Calculated properties

Li3CuF6 [R3, #146] by SevenNet-0 (machine-learned potential) (remark: without LO-TO splitting) -> highest zone-center phonon 410 cm⁻¹
CoPtNi3Al5 [I4mm, #107] by r²SCAN -> calculated band gap 0.0 eV
Cd4MgS4Te [Imm2, #44] by GGA-PBEsol -> shear modulus (Hill average) 16.20 GPa, Young's modulus (Hill average) 44.31 GPa, Poisson's ratio (Hill average) 0.367, longitudinal speed of sound in a polycrystal 4.072 km/s, transverse speed of sound in a polycrystal 1.864 km/s
Bi2GeN2O2 [P-3m1, #164] by HSEsol -> calculated smallest direct gap 1.915 eV, median energy of the optical transitions 5.298 eV
SrInGaO4 [Imma, #74] by evGW0@r²SCAN -> calculated band gap 3.6 eV
IrMn2Al3 [P4/mmm, #123] by LDA -> magnetic moment 0.6 μB per atom
CsTlIn2Cl4 [P2/m, #10] by LDA (remark: doubtful) -> hole mass (harmonic mean over directions) 1.171 m_e
Cd3PbTe4 [Pm-3m, #221] by LDA (remark: doubtful: it includes the strain energy of another functional's geometry) -> formation energy -0.2 eV per atom
VNiSb [P63/mmc, #194] by PBEsol+SOC -> magnetic moment 0.4 μB per atom
BaSrZn6In [P-3m1, #164], P-3m1-type order, 100% pairs of dissimilar atoms by BLYP -> density of states within about 0.4 eV of the Fermi level 0.486 states/eV per atom
In2Ga2BAs5 [I-4m2] by GFN1-xTB (tight binding) -> volume 22 Å³ per atom
AlTa3 [Immm] by GGA-PBEsol -> volume 17 Å³ per atom
SrO2 [Pnma] by GGA-PBEsol -> longest distance from Sr to its first shell of neighbours 2.549 Å
MgCdBe2Te4 [P3m1, #156] by GGA-PBEsol -> calculated smallest direct gap 1.515 eV
CaOsFeP2 [I-4m2] by GGA-PBEsol (remark: without LO-TO splitting) -> highest zone-center phonon 434 cm⁻¹
TiMoGe [Pnma], at 2.5 GPa by PET-OMAD-S (machine-learned potential) -> volume 15 Å³ per atom
Cd2BeS2Se [Imm2, #44] by GGA-PBEsol -> hole mass (harmonic mean over directions) 0.326 m_e, shear modulus (Hill average) 24.81 GPa, Young's modulus (Hill average) 66.19 GPa, Poisson's ratio (Hill average) 0.334, longitudinal speed of sound in a polycrystal 4.552 km/s
Ta3RhFe2Al3 [P-62m, #189], at the lattice parameters of Hf3RhFe2Al3 by optPBE-vdW -> density of states within about 0.2 eV of the Fermi level 0.587 states/eV per atom, spin polarisation near the Fermi level 6.34 %, largest spin moment on one atom 0.756 μB
Ag2Li2TiS4 [I-42m, #121], uniaxial [001] strain of -2% by PBE0 -> calculated band gap 3.6 eV
tialite (aluminum titanate), (001) biaxial strain, ε = -2.4% by r²SCAN -> volume 10 Å³ per atom
V3Mn4Ga [R-3m] by PBEsol+DMFT -> largest lasting moment of a d shell in the paramagnet 0.868 μB, largest instantaneous moment of a d shell 2.257 μB, mass enhancement of the quasiparticles 1.930
TiMn2Mg [P4/mmm, #123] by TM (remark: doubtful: it includes the strain energy of another functional's geometry) -> formation energy 0.1 eV per atom
bismuthinite (bismuth sulfide) [Pnma, #62] by r²SCAN+rVV10 -> calculated band gap 1.6 eV; vs experiment: band gap = 1.3 eV (298 K)
Ru3Ir2Ni2 [R-3m], +1% biaxial strain in the (10-10) plane by MACE-MPA-0 (machine-learned potential) -> energy relative to the unstrained cell 4.180 meV/atom, mean in-plane stress, positive in tension 4.909 GPa
NiAgCu2 [P2/m, #10] by HSE06 (remark: doubtful: it includes the strain energy of another functional's geometry) -> formation energy 0.2 eV per atom
CrRu8 [I4/mmm, #139] by HSE03 -> calculated band gap 0.0 eV
Pb4SiGe3 [Pmm2, #25] by HSE06 -> density of states within about 0.2 eV of the Fermi level 0.364 states/eV per atom
SnSi4C5 [Cm] by GFN1-xTB (tight binding) (remark: without LO-TO splitting) -> highest zone-center phonon 833 cm⁻¹
Cl [Pbca] by LDA (remark: doubtful: it relaxed to a cell whose proportions differ from the given one's by over 8%) -> electron effective mass 1.41 electron masses
B8 beryllium telluride, at 20 GPa by HSE06 -> density of states within about 0.2 eV of the Fermi level 0.104 states/eV per atom
Pb3ZrTiRuO9 [Amm2, #38], (100) biaxial strain, ε = -1.2% by WC -> magnetic moment 0.1 μB per atom
BeAs2 [C2/c, #15], at 16 GPa by HSE06 -> volume 16 Å³ per atom